crystal; symmetry; system; method; average volume per atom [Å^3/atom]
MgHg4Se4Te; I-4m2; -; HISS; 29.4
Pt4ZnGa3Ge4; P-43m; -; DFT-PBEsol; 17.5
WZrS2Se2; P3m1; +0.8% biaxial strain in the (0001) plane; BEEF-vdW; 23.5
Sc2MoAlGa2; C2/m; -; r²SCAN-L; 17.6